1. amorphous InGaZnO4 (cooled at 3 K/ps), Ga atom (bonded to 4 O; 3.85 Å from the defect) at an O vacancy (charge +2; the missing O was bonded to 1 In, 1 Ga and 2 Zn; nearest metals Zn at 2.1 Å, Zn at 2.3 Å, In at 2.5 Å, Zn at 3.0 Å and Ga at 3.1 Å): LAK on r²SCAN geometries (remark: such values missed their lab check; a learned potential made the glass; includes a lasting rearrangement of the glass) ⁷¹Ga quadrupolar coupling constant C_Q 7.4 MHz